Th2N2Te [I4/mmm] by r2SCAN, on the structure from r2SCAN → electronic permittivity in r2SCAN 8.49